r2SCAN predicts that tetragonal CuHoSb2 (P4/nmm) has a reflectivity for light of wavelength 450 nm of 47 %, a reflectivity for light of wavelength 550 nm of 48 %, a reflectivity for light of wavelength 633 nm of 49 % and a reflectivity for light of wavelength 650 nm of 49 %.
r2SCAN predicts that tetragonal Ca2PdPt3Sn4 (P-4m2) has a reflectivity for light of wavelength 450 nm of 48 %, a reflectivity for light of wavelength 550 nm of 64 %, a reflectivity for light of wavelength 633 nm of 68 % and a reflectivity for light of wavelength 650 nm of 68 %.
r2SCAN predicts that ScRh2Sb (P4/mmm) has a reflectivity for light of wavelength 450 nm of 48 %, a reflectivity for light of wavelength 550 nm of 52 %, a reflectivity for light of wavelength 633 nm of 49 % and a reflectivity for light of wavelength 650 nm of 48 %.
r2SCAN predicts that AgZn3Ga (Cmcm) has a reflectivity for light of wavelength 450 nm of 79 %, a reflectivity for light of wavelength 550 nm of 76 %, a reflectivity for light of wavelength 633 nm of 73 % and a reflectivity for light of wavelength 650 nm of 73 %.
r2SCAN predicts that tetragonal Ag5Au (P4/mmm) has a reflectivity for light of wavelength 450 nm of 82 %, a reflectivity for light of wavelength 550 nm of 95 %, a reflectivity for light of wavelength 633 nm of 96 % and a reflectivity for light of wavelength 650 nm of 96 %.
r2SCAN predicts that tetragonal In2PdPt (P4/mmm) has a reflectivity for light of wavelength 450 nm of 47 %, a reflectivity for light of wavelength 550 nm of 50 %, a reflectivity for light of wavelength 633 nm of 52 % and a reflectivity for light of wavelength 650 nm of 53 %.
r2SCAN gives orthorhombic AuGa2Mg6 (Immm) a reflectivity for light of wavelength 450 nm of 59 %, a reflectivity for light of wavelength 550 nm of 43 %, a reflectivity for light of wavelength 633 nm of 70 % and a reflectivity for light of wavelength 650 nm of 73 %.
r2SCAN predicts that tetragonal Ag4La3O2P4 (I4/mmm) has a reflectivity for light of wavelength 450 nm of 45 %, a reflectivity for light of wavelength 550 nm of 36 %, a reflectivity for light of wavelength 633 nm of 36 % and a reflectivity for light of wavelength 650 nm of 37 %.
r2SCAN predicts that cubic AgMgZn4 (F-43m) has a reflectivity for light of wavelength 450 nm of 75 %, a reflectivity for light of wavelength 550 nm of 75 %, a reflectivity for light of wavelength 633 nm of 69 % and a reflectivity for light of wavelength 650 nm of 69 %.
r2SCAN gives rhombohedral CInNb2 (R3m) a reflectivity for light of wavelength 450 nm of 48 %, a reflectivity for light of wavelength 550 nm of 46 %, a reflectivity for light of wavelength 633 nm of 48 % and a reflectivity for light of wavelength 650 nm of 49 %.
r2SCAN predicts that tetragonal HfNbTiZr (P4mm) has a reflectivity for light of wavelength 450 nm of 53 %, a reflectivity for light of wavelength 550 nm of 58 %, a reflectivity for light of wavelength 633 nm of 60 % and a reflectivity for light of wavelength 650 nm of 60 %.
r2SCAN predicts that orthorhombic MoNi2Rh (Pnma) has a reflectivity for light of wavelength 450 nm of 70 %, a reflectivity for light of wavelength 550 nm of 66 %, a reflectivity for light of wavelength 633 nm of 65 % and a reflectivity for light of wavelength 650 nm of 65 %.
r2SCAN predicts that orthorhombic GeS4Y6 (Cmcm) has a reflectivity for light of wavelength 450 nm of 39 %, a reflectivity for light of wavelength 550 nm of 38 %, a reflectivity for light of wavelength 633 nm of 53 % and a reflectivity for light of wavelength 650 nm of 54 %.
r2SCAN gives cubic GaRhRuTi (F-43m) a reflectivity for light of wavelength 450 nm of 53 %, a reflectivity for light of wavelength 550 nm of 51 %, a reflectivity for light of wavelength 633 nm of 53 % and a reflectivity for light of wavelength 650 nm of 53 %.
r2SCAN predicts that Mg2Co3P (P63/mmc) has a reflectivity for light of wavelength 450 nm of 52 %, a reflectivity for light of wavelength 550 nm of 52 %, a reflectivity for light of wavelength 633 nm of 52 % and a reflectivity for light of wavelength 650 nm of 52 %.
r2SCAN predicts that hexagonal GaN2SnZr4 (P-6m2) has a reflectivity for light of wavelength 450 nm of 56 %, a reflectivity for light of wavelength 550 nm of 55 %, a reflectivity for light of wavelength 633 nm of 51 % and a reflectivity for light of wavelength 650 nm of 51 %.
r2SCAN gives rhombohedral ordered Mg1.5Zn3.5Ag (R-3m) a reflectivity for light of wavelength 450 nm of 76 %, a reflectivity for light of wavelength 550 nm of 75 %, a reflectivity for light of wavelength 633 nm of 74 % and a reflectivity for light of wavelength 650 nm of 74 %.
r2SCAN gives tetragonal CaPt2Si2 (I4/mmm) a reflectivity for light of wavelength 450 nm of 38 %, a reflectivity for light of wavelength 550 nm of 58 %, a reflectivity for light of wavelength 633 nm of 60 % and a reflectivity for light of wavelength 650 nm of 61 %.
r2SCAN predicts that monoclinic CuZr2 (C2/m) has a reflectivity for light of wavelength 450 nm of 58 %, a reflectivity for light of wavelength 550 nm of 59 %, a reflectivity for light of wavelength 633 nm of 62 % and a reflectivity for light of wavelength 650 nm of 63 %.
r2SCAN+rVV10 predicts that TaNi2Se2S (P21/m) has a reflectivity for light of wavelength 450 nm of 39 %, a reflectivity for light of wavelength 550 nm of 38 %, a reflectivity for light of wavelength 633 nm of 37 % and a reflectivity for light of wavelength 650 nm of 37 %.
r2SCAN gives tetragonal ordered Sr0.25Ca0.75Ag (P4/mmm) a reflectivity for light of wavelength 450 nm of 51 %, a reflectivity for light of wavelength 550 nm of 61 %, a reflectivity for light of wavelength 633 nm of 56 % and a reflectivity for light of wavelength 650 nm of 54 %.
r2SCAN gives trigonal HfNTi (P3m1) a reflectivity for light of wavelength 450 nm of 43 %, a reflectivity for light of wavelength 550 nm of 46 %, a reflectivity for light of wavelength 633 nm of 47 % and a reflectivity for light of wavelength 650 nm of 48 %.
r2SCAN predicts that cubic FeMnNb2 (Fm-3m) has a reflectivity for light of wavelength 450 nm of 58 %, a reflectivity for light of wavelength 550 nm of 63 %, a reflectivity for light of wavelength 633 nm of 62 % and a reflectivity for light of wavelength 650 nm of 61 %.
r2SCAN gives tetragonal HgTi (P4/mmm) a reflectivity for light of wavelength 450 nm of 44 %, a reflectivity for light of wavelength 550 nm of 50 %, a reflectivity for light of wavelength 633 nm of 51 % and a reflectivity for light of wavelength 650 nm of 51 %.
r2SCAN gives AlZr4Se8 (F-43m) a reflectivity for light of wavelength 450 nm of 38 %, a reflectivity for light of wavelength 550 nm of 34 %, a reflectivity for light of wavelength 633 nm of 26 % and a reflectivity for light of wavelength 650 nm of 25 %.
r2SCAN gives tetragonal Mg4NiRh (I422) a reflectivity for light of wavelength 450 nm of 49 %, a reflectivity for light of wavelength 550 nm of 52 %, a reflectivity for light of wavelength 633 nm of 55 % and a reflectivity for light of wavelength 650 nm of 56 %.
r2SCAN gives rhombohedral ScSe2Y (R-3m) a reflectivity for light of wavelength 450 nm of 12 %, a reflectivity for light of wavelength 550 nm of 47 %, a reflectivity for light of wavelength 633 nm of 67 % and a reflectivity for light of wavelength 650 nm of 70 %.
r2SCAN gives SrAuIn (P-62m) a reflectivity for light of wavelength 450 nm of 53 %, a reflectivity for light of wavelength 550 nm of 58 %, a reflectivity for light of wavelength 633 nm of 66 % and a reflectivity for light of wavelength 650 nm of 66 %.
r2SCAN+rVV10 gives monoclinic ordered CoTe0.5Se1.5 (C2/m) a reflectivity for light of wavelength 450 nm of 52 %, a reflectivity for light of wavelength 550 nm of 50 %, a reflectivity for light of wavelength 633 nm of 49 % and a reflectivity for light of wavelength 650 nm of 49 %.
r2SCAN gives orthorhombic Au4Zn4Zr3 (Immm) a reflectivity for light of wavelength 450 nm of 57 %, a reflectivity for light of wavelength 550 nm of 61 %, a reflectivity for light of wavelength 633 nm of 61 % and a reflectivity for light of wavelength 650 nm of 60 %.
r2SCAN gives tetragonal In5Mg2Zr (I4/mmm) a reflectivity for light of wavelength 450 nm of 69 %, a reflectivity for light of wavelength 550 nm of 71 %, a reflectivity for light of wavelength 633 nm of 69 % and a reflectivity for light of wavelength 650 nm of 68 %.
r2SCAN gives tetragonal Ag12GaZn3 (P4/mmm) a reflectivity for light of wavelength 450 nm of 80 %, a reflectivity for light of wavelength 550 nm of 84 %, a reflectivity for light of wavelength 633 nm of 85 % and a reflectivity for light of wavelength 650 nm of 86 %.